Ag2HgGeTe4 (#82) (-0.75% biaxial strain parallel to (001)) was studied in PBEsol (remark: without LO-TO splitting), where its highest optical phonon frequency at Γ equals 208 cm^-1.